Simulation summary

formula  case  functional  remark  core-level C 1s binding energy (from the Fermi level, calibrated to one measured line) [eV]
clean Mo(110)  C atom (in C2H5; bonded to 2 H and C, and to 3 Mo of the surface) of reacted EtI (split into C2H5 (on Mo) and I (on Mo)), coverage 0.89 per nm²  PBEsol ΔSCF on r2SCAN+rVV10 geometries  its lab check passed, but had no case like this; other products may be lower  284.81
bare RuAl(110)  C atom (in C11H22HfN3; bonded to H and 2 C) of reacted HfCp(NMe2)3 (split into C11H22HfN3 (on Al and Ru) and H (on Ru)), coverage 1.00 per nm²  r2SCAN ΔSCF on r2SCAN+rVV10 geometries  its lab check passed, but had no case like this; other products may be lower  283.78